{"compound": "vacancy-ordered double perovskite Cs2TeBr6", "system": "at 300 K", "method": "r²SCAN+rVV10", "frequency below which heat is carried in 100 nm grains (50%) [cm-1]": 32, "frequency below which heat is carried in 100 nm grains (90%) [cm-1]": 202}
{"compound": "WPb2O5", "space_group": "No. 12", "method": "r²SCAN", "rms displacement at 298 K (O, a) [Å]": 0.144, "rms displacement at 298 K (O, b) [Å]": 0.169, "rms displacement at 298 K (O, c) [Å]": 0.162}
{"compound": "AuSr2P", "space_group": "No. 11", "system": "holes", "method": "r²SCAN+SOC", "remark": "The undoped crystal's own electrons and holes change the coefficient by 10 μV/K or more up to 10¹⁹ per cm³ at 900 K, and the second set's often at heavier doping and lower temperature too. Those values hang on the gap, and on giving electrons and holes the same relaxation time. r2SCAN usually makes a gap too narrow. HSE06 gives these bands a gap of 1.18 eV", "Seebeck coefficient at 600 K (doping 1e+18 per cm³) [μV/K]": 704, "Seebeck coefficient at 600 K (doping 1e+19 per cm³) [μV/K]": 506, "Seebeck coefficient at 600 K (doping 1e+20 per cm³) [μV/K]": 315, "Seebeck coefficient at 600 K (doping 1e+21 per cm³) [μV/K]": 154}
{"compound": "MgLa2O2Se2", "space_group": "No. 115", "method": "r²SCAN", "strongest Raman line [cm-1]": 440, "strongest Raman line percent of area": 30, "strongest Raman line efficiency [×10⁻⁹ per cm per sr]": 170, "total Raman efficiency [×10⁻⁹ per cm per sr]": 560, "mean electronic permittivity": 5.19}
{"compound": "InBiBa2Se5", "space_group": "No. 36", "system": "free carriers (electrons)", "method": "r²SCAN+SOC", "highest power factor over relaxation time (300 K) [×10¹⁰ W/(m K² s)]": 6.7, "highest power factor over relaxation time (600 K) [×10¹⁰ W/(m K² s)]": 15, "highest power factor over relaxation time (900 K) [×10¹⁰ W/(m K² s)]": 21}
{"compound": "α-quartz-type GaAsO4", "system": "holes", "method": "r²SCAN+SOC", "remark": "The holes are so heavy that they may hop rather than move in bands, which the calculation assumes", "Seebeck coefficient at 300 K (doping 1e+18 per cm³) [μV/K]": 842, "Seebeck coefficient at 300 K (doping 1e+19 per cm³) [μV/K]": 644, "Seebeck coefficient at 300 K (doping 1e+20 per cm³) [μV/K]": 445, "Seebeck coefficient at 300 K (doping 1e+21 per cm³) [μV/K]": 244}
{"compound": "RbSrCO3F", "space_group": "No. 187", "method": "r²SCAN", "remark": "without LO-TO splitting", "top optical phonon [cm⁻¹]": 1445}
{"compound": "InAsTe3", "space_group": "No. 11", "method": "r²SCAN+rVV10", "volume [Å³ per atom]": 30.1}